| Crystal | Theory | Remark | Standard deviation over sites beside voids of the energy as two hydroxyls less that as the whole molecule [eV] |
|---|---|---|---|
| one added water molecule (whole or as two hydroxyls) in amorphous In-Zn oxide (In:Zn = 1:1) | HSE06 (relaxed in HSE06) | a learned potential made the glass; not checked against measurements, and a related check on crystals missed | 0.44 |
| one added water molecule (whole or as two hydroxyls) in amorphous In-Ga-Zn oxide (In:Ga:Zn = 3:2:1) | HSE06 (relaxed in HSE06) | a learned potential made the glass; not checked against measurements, and a related check on crystals missed | 0.38 |
| one added water molecule (whole or as two hydroxyls) in amorphous InGaZnO4 of low density (4.75 g/cm³) | HISS | a learned potential made the glass; not checked against measurements, and a related check on crystals missed | 0.33 |
| one added water molecule (whole or as two hydroxyls) in amorphous In-Zn oxide (In:Zn = 1:5) | HISS | a learned potential made the glass; not checked against measurements, and a related check on crystals missed | 0.15 |
| one absorbed water molecule (undissociated or split into a hydroxyl pair) in an amorphous oxide with cation ratio In:Ga:Zn = 4:2:3 | HSE06 (relaxed in HSE06) | a learned potential made the glass; not checked against measurements, and a related check on crystals missed | 0.28 |
| one added water molecule (whole or as two hydroxyls) in amorphous In-Ga-Zn oxide (In:Ga:Zn = 1:1:4) | r2SCAN meta-GGA | a learned potential made the glass; not checked against measurements, and a related check on crystals missed | 0.63 |